Formula & Case & Theory & Remark & Stable charge across the gap of amorphous InGa3Zn2O8 [e] \\
\hline
hydrogen interstitial close to the amorphous HfO2/amorphous InGa3Zn2O8 interface & 0.6 Å into the amorphous InGa3Zn2O8 from interface 2, bonded to 1 O at charge +1, bonded to 1 Ga + 1 Hf at charge -1 & HSE06 & one site in one model; shallow levels aren't counted & 1 \\